1. reaction RuO(cod)* → RuO* + cod* on Ru(0001), cod: 1,5-cyclooctadiene: r²SCAN+rVV10//rev-vdW-DF2 (remark: the same calculation in rev-vdW-DF2 missed its lab check; the saddle has no imaginary mode on a rigid slab; DFT didn't follow the whole path) forward activation barrier from the adsorbed reactant 1.42 eV
2. the reaction Mo(PF2)(PF3)2* → Mo(PF2)(PF3)* + PF3* on Mo(110): rev-vdW-DF2 (remark: this method missed its lab check; further bonds break past the saddle) forward activation barrier from the adsorbed reactant 0.38 eV